## MoSnS4 [Cmmm, no. 65], 2 GPa
PBEsol results
density of electronic states g(E) within roughly 0.2 eV on either side of the Fermi level: 0.498 states/eV per atom

## La2NiMnS6 [Fm-3m], at 7.5 GPa
PBEsol results
density of electronic states g(E) within roughly 0.2 eV on either side of the Fermi level: 0.311 states/eV per atom
DOS spin polarization near EF: -12.51 %
maximum site-projected spin moment: 2.747 Bohr magnetons

## Ag2CuSn [P3m1, no. 156], 5 GPa
PBEsol results
density of electronic states g(E) within roughly 0.2 eV on either side of the Fermi level: 0.330 states/eV per atom

## NbO2 [P-3m1]
LDA results
density of electronic states g(E) within roughly 0.2 eV on either side of the Fermi level: 0.927 states/eV per atom
⟨vF⟩: 2.384 10⁵ m/s

## SiC [Imm2, no. 44]
GFN1-xTB (tight binding) results
density of electronic states g(E) within roughly 0.2 eV on either side of the Fermi level: 0.327 states/eV per atom

## Hf3W3Sb2 [R32, no. 155], in the unit cell of Ti3W3Sb2
LDA results
density of electronic states g(E) within roughly 0.2 eV on either side of the Fermi level: 0.391 states/eV per atom

## WSnSe4 [P3m1, no. 156]
r2SCAN results
density of electronic states g(E) within roughly 0.2 eV on either side of the Fermi level: 0.245 states/eV per atom

## CoCu [P63/mmc, no. 194], under biaxial strain of +1% in the (0001) plane
PBEsol results
density of electronic states g(E) within roughly 0.2 eV on either side of the Fermi level: 0.978 states/eV per atom
⟨vF⟩: 3.198 10⁵ m/s
DOS spin polarization near EF: -64.38 %
maximum site-projected spin moment: 1.564 Bohr magnetons
strain energy: 2.621 meV per atom
mean in-plane normal stress in the tension-positive convention: 4.368 GPa

## SnTe [Fm-3m, no. 225], in the unit cell of GeTe
PBE results
remark: doubtful
density of electronic states g(E) within roughly 0.2 eV on either side of the Fermi level: 0.100 states/eV per atom

## TiWGe [P-62m, no. 189], under biaxial strain of -0.5% in the (11-20) plane
PBEsol results
density of electronic states g(E) within roughly 0.2 eV on either side of the Fermi level: 0.872 states/eV per atom
strain energy: 0.693 meV per atom
mean in-plane normal stress in the tension-positive convention: -1.291 GPa

## BaCaRu2O6 [P4/mmm, no. 123]
PBE results
remark: doubtful
density of electronic states g(E) within roughly 0.2 eV on either side of the Fermi level: 0.530 states/eV per atom

## Ga2NP [P-3m1, no. 164]
LDA results
density of electronic states g(E) within roughly 0.2 eV on either side of the Fermi level: 0.334 states/eV per atom
⟨vF⟩: 8.923 10⁵ m/s

## CuZnSSe [P3m1], -2% biaxial strain in the (10-10) plane
WC results
density of electronic states g(E) within roughly 0.2 eV on either side of the Fermi level: 0.468 states/eV per atom
⟨vF⟩: 4.011 10⁵ m/s

## AuCu3Sn4 [P2/m, no. 10], +3% uniaxial deformation along [100], cell otherwise fixed
LDA results
remark: doubtful: the k-mesh, or the interpolation on it, may be too coarse
density of electronic states g(E) within roughly 0.2 eV on either side of the Fermi level: 0.341 states/eV per atom

## RuNiGe2 [P21/m, no. 11], under biaxial strain of -1.2% in the (001) plane
PBE results
density of electronic states g(E) within roughly 0.2 eV on either side of the Fermi level: 0.400 states/eV per atom

## rhombohedral Sb [R-3m], -2% biaxial strain in the (0001) plane
r2SCAN+D3(BJ) results
remark: doubtful
density of electronic states g(E) within roughly 0.2 eV on either side of the Fermi level: 0.148 states/eV per atom

## PdPt2 [P63/mmc], on the lattice of PdNi2
PBE results
density of electronic states g(E) within roughly 0.2 eV on either side of the Fermi level: 1.377 states/eV per atom

## NbAg3 [Pm-3m], on the lattice of VAg3
PBE results
density of electronic states g(E) within roughly 0.2 eV on either side of the Fermi level: 2.160 states/eV per atom
⟨vF⟩: 1.778 10⁵ m/s

## FeGeSi [Ima2, no. 46], under +1.8% shear between [001] and [100]
PBE results
density of electronic states g(E) within roughly 0.2 eV on either side of the Fermi level: 0.442 states/eV per atom
DOS spin polarization near EF: -25.70 %
maximum site-projected spin moment: 1.129 Bohr magnetons
strain energy: 0.930 meV per atom
shearing stress: 1.255 GPa

## Zr2Si3C3Sn2 [R3m, no. 160]
PBE results
density of electronic states g(E) within roughly 0.2 eV on either side of the Fermi level: 0.536 states/eV per atom

## Pt6InAl [P4/mmm, no. 123], 1.5 GPa
PBE results
density of electronic states g(E) within roughly 0.2 eV on either side of the Fermi level: 0.718 states/eV per atom

## LaIrGe [I41md, no. 109], in the unit cell of LaAlGe
AM05 results
density of electronic states g(E) within roughly 0.2 eV on either side of the Fermi level: 0.691 states/eV per atom

## PtPd2NiSi4 [Pm, no. 6], under biaxial strain of +1.6% in the (100) plane
PBE results
density of electronic states g(E) within roughly 0.2 eV on either side of the Fermi level: 0.307 states/eV per atom
strain energy: 6.421 meV per atom
mean in-plane normal stress in the tension-positive convention: 4.243 GPa

## SnGe3 [P3m1, no. 156], biaxially strained by +1.6% in the (0001) plane, cell otherwise fixed
r2SCAN results
density of electronic states g(E) within roughly 0.2 eV on either side of the Fermi level: 0.048 states/eV per atom

## Ba2CoZnS4 [P4/mmm, no. 123]
PBEsol results
density of electronic states g(E) within roughly 0.2 eV on either side of the Fermi level: 0.454 states/eV per atom
DOS spin polarization near EF: -69.94 %

## CdZnO2 [P4/nmm, no. 129]
rev-vdW-DF2 results
density of electronic states g(E) within roughly 0.2 eV on either side of the Fermi level: 0.180 states/eV per atom

## MnPtNi2 [Pmmm, no. 47], uniaxial strain ∥ [001]: +1%
PBE results
density of electronic states g(E) within roughly 0.2 eV on either side of the Fermi level: 1.229 states/eV per atom
⟨vF⟩: 2.272 10⁵ m/s
DOS spin polarization near EF: -18.41 %
maximum site-projected spin moment: 3.510 Bohr magnetons
strain energy: 0.963 meV per atom
uniaxial stress (tension positive): 2.034 GPa

## Cd2SbCl [R-3m, no. 166]
PW91 results
density of electronic states g(E) within roughly 0.2 eV on either side of the Fermi level: 0.280 states/eV per atom
⟨vF⟩: 6.745 10⁵ m/s

## ScNbNi2 [Pm, no. 6], uniaxial strain ∥ [100]: -1.2%
PBE results
density of electronic states g(E) within roughly 0.2 eV on either side of the Fermi level: 0.714 states/eV per atom
⟨vF⟩: 2.133 10⁵ m/s

## PtPdNi2Si4 [Pm, no. 6]
r2SCAN results
density of electronic states g(E) within roughly 0.2 eV on either side of the Fermi level: 0.314 states/eV per atom

## In2GaS3 [Immm], +1.5% biaxial strain in the (001) plane, other dimensions held
PBE results
density of electronic states g(E) within roughly 0.2 eV on either side of the Fermi level: 0.308 states/eV per atom
strain energy: 3.249 meV per atom
mean in-plane normal stress in the tension-positive convention: 1.653 GPa

## PtTe [R-3m, no. 166], biaxially strained by +2% in the (0001) plane, cell otherwise fixed
PBE+D3(BJ) results
density of electronic states g(E) within roughly 0.2 eV on either side of the Fermi level: 0.491 states/eV per atom
⟨vF⟩: 7.733 10⁵ m/s
mean in-plane normal stress in the tension-positive convention: 4.136 GPa